Calculated properties

Compound	System	Method	Remark	Result
LaCl3(10-10) facet	reaction La(CO)* + CO(g) → La(CO)2* at a top La atom (originally bonded to 8 Cl), cell area 1.96 nm²	HSE06-D3(BJ)//r2SCAN+rVV10	not checked against measurements; a state may be metastable	reaction energy of the ligand's uptake -0.07 eV
periclase (magnesium monoxide)	vacant oxygen site, charge +1, spin 1/2, about Oh symmetry, nucleus: O with 6 Mg at 2.08 to 2.14 Å, 2.08 Å from the atom with the most spin, mean of 12 alike	HSE06	-	principal ¹⁷O hyperfine value (smallest in size) -11.0 MHz; principal ¹⁷O hyperfine value (middle in size) -11.0 MHz; principal ¹⁷O hyperfine value (largest in size) -19.7 MHz; core-polarization part of the isotropic ¹⁷O hyperfine coupling 2.07 MHz